{"compound": "Fd-3m LaRu2(110) on R-3 ZnSnF6(01-12)", "method": "r²SCAN+rVV10", "shortest nearest-neighbour distance across the interface [angstrom]": 2.07, "interface dipole Δ [eV]": -3.16}
{"compound": "LuIr2(111) deposited on hexagonal BN(0001)", "method": "r²SCAN+rVV10", "shortest nearest-neighbour distance across the interface [angstrom]": 2.24, "interface dipole Δ [eV]": 1.02}
{"compound": "Pt(111) deposited on Ta3N5(001), fit 2", "method": "r²SCAN+rVV10", "shortest nearest-neighbour distance across the interface [angstrom]": 2.12, "interface dipole Δ [eV]": 1.74}
{"compound": "LiPd(10-10) deposited on MgMoO4(110)", "method": "r²SCAN+rVV10", "shortest nearest-neighbour distance across the interface [angstrom]": 2.18, "interface dipole Δ [eV]": 0.837}
{"compound": "CaMoO4(001) deposited on cubic C(100), fit 2", "method": "r²SCAN+rVV10", "shortest nearest-neighbour distance across the interface [angstrom]": 1.38}
{"compound": "AuSn(10-10) deposited on La2SiO5(010)", "method": "r²SCAN+rVV10", "shortest nearest-neighbour distance across the interface [angstrom]": 2.14, "interface dipole Δ [eV]": 1.25}
{"compound": "ZrGe2(001) deposited on AgAlTe2(101)", "method": "r²SCAN+rVV10", "shortest nearest-neighbour distance across the interface [angstrom]": 2.51, "interface dipole Δ [eV]": -0.0613}
{"compound": "NbGa3(112) deposited on Bi2O3(010)", "method": "r²SCAN+rVV10", "shortest nearest-neighbour distance across the interface [angstrom]": 1.81, "interface dipole Δ [eV]": 0.900}